| compound | symmetry | method | formation enthalpy [eV/atom] | measured |
|---|---|---|---|---|
| CdI2-type S₂Si | No. 164 | optB86b-vdW | -0.62 | S2Si (Ibam): formation enthalpy -250.6 kJ/mol (298 K) |
| As₂HfO₅ | No. 15 | r²SCAN | -2.18 | - |
| Zr2Sn | Pnma | r²SCAN | -0.53 | - |
| O₂Te | No. 206 | r2SCAN+rVV10 | -1.07 | O2Te (P41212): formation enthalpy -77.58 kcal/mol (291 K) |
| quartz-type GeO₂ | - | r²SCAN | -1.76 | formation enthalpy -1.904 eV/atom (hexagonal, 298 K) |
| Ge₃Zr₂ | No. 59 | r²SCAN | -0.70 | - |
| AlCr₂FeO₆ | No. 146 | HSE | -2.38 | - |
| BiCa₈Cu₈P₇ | No. 187 | r²SCAN | -0.92 | - |
| CdSc4Hf(AsO4)6 | C2 | r²SCAN | -2.29 | - |
| In3Sb2 | P-3m1 | r2SCAN+rVV10 | 0.07 | - |
| BaC₁₂S₆Ti₁₅ | No. 162 | r²SCAN | -1.20 | - |
| FePd | No. 12 | r²SCAN | -0.06 | - |
| Al₂₆B₅₄Yb | No. 191 | r²SCAN | -0.06 | - |
| BaTi2O5 | C2 | HSE | -3.24 | - |
| IrOsS₂SbTe | No. 4 | r2SCAN+rVV10 | -0.41 | - |
| Hf₇In₂N₈ | No. 187 | r²SCAN | -1.63 | - |
| AsO₆TaZn | No. 149 | r²SCAN | -1.99 | - |
| BiO₆RuTi | No. 149 | r²SCAN | -1.92 | - |
| GaSb₃SnZn | No. 44 | r2SCAN+rVV10 | -0.09 | - |
| GeNiS | No. 29 | r²SCAN | -0.41 | - |
| AuKO₄Y₂ | No. 164 | HSEsol | -2.65 | - |
| CaGeSr | No. 62 | r2SCAN+rVV10 | -0.74 | - |
| Mg₂O₈Te₃ | No. 15 | r²SCAN | -1.74 | - |
| LaAl3 | P63/mmc | r²SCAN | -0.43 | - |